Simulation summary

r²SCAN, for the best-conducting or the mean polarisation predicts that Ba2SnSbO6 (Fm-3m) has an interband onset energy (interband ε₂ = 1, best-conducting or average polarisation) of 0.63 eV and a lowest plasmon energy ħω_p (highest-conductivity or averaged polarization) of 1.88 eV.